Computed values

As2Sb2SeTe5 in Pm (-1% biaxial strain in the (001) plane) was studied in GGA-PBEsol (remark: doubtful: the k-points may have missed a band edge, or a crossing of bands), where its computed band gap E_g equals 0.2 eV.
Within WC, GeO8Si2Sn in Imm2, orthorhombic is found to have a computed band gap E_g of 2.7 eV.
AgBiBr6Cs2 double perovskite (-1.6% (001) biaxial strain) was studied in HSE06 hybrid DFT, where its computed band gap E_g equals 1.9 eV. In experiments on unstrained AgBiBr6Cs2 (double perovskite, Fm-3m), the band gap is 2.1 eV (single crystal, indirect).
Within vdW-DF-C09, L12 Nb3Si is found to have a computed band gap E_g of 0.0 eV. When it is measured, the band gap is 0 eV (Cu3Au type, a metal, no gap).
Al4PAsSb2 in Pm (on the lattice of Ga4PAsSb2) was studied in GGA-PBE, where its computed band gap E_g equals 0.7 eV.
Within revPBE, C2SiSn in P-4m2, tetragonal (+1.6% (001) biaxial strain) is found to have a computed band gap E_g of 1.4 eV.
Within HSE06 hybrid DFT, MgSnP2 in P3m1 is found to have a computed band gap E_g of 0.3 eV.
Within GGA-PBEsol, BaMnSb2 in I4/mmm, tetragonal (uniaxial strain ∥ [110]: +1%) is found to have a computed band gap E_g of 0.0 eV.
NbS4W in P-6m2, hexagonal (+1.5% (0001) biaxial strain) was studied in PBE+D3(BJ), where its computed band gap E_g equals 0.0 eV.
Within revPBE+D3(BJ), monoclinic GaInO3 in C2/m, monoclinic is found to have a computed band gap E_g of 1.8 eV. In the lab, GaInO3 (C2/m) shows a band gap of 3.3 eV (β-Ga2O3 type, approximate).
Within GGA-PBE, Cs4F12IrPt in P-3m1, trigonal is found to have a computed band gap E_g of 0.0 eV.
Within HSE06+D3(BJ), MgO2Zn in R-3m, rhombohedral (uniaxial strain ∥ [11-20]: +1%) is found to have a computed band gap E_g of 4.0 eV. When Mg0.5Zn0.5O (alloy) is measured, the band gap is 4.5 eV (film, metastable solid solution).
TlSe-type STl was studied in HSEsol, where its computed band gap E_g equals 1.2 eV. In experiments on STl (I4/mcm), the band gap is 0.9 eV.
As4CdIn4Se in R3m, rhombohedral (fixed CdIn4As4S cell) was studied in HSEsol, where its computed band gap E_g equals 0.2 eV.
cubic SrZrO3 in Pm-3m was studied in PW91, where its computed band gap E_g equals 3.4 eV.
InGaSe2 in I222 was studied in HSE06 hybrid DFT, where its computed band gap E_g equals 0.5 eV.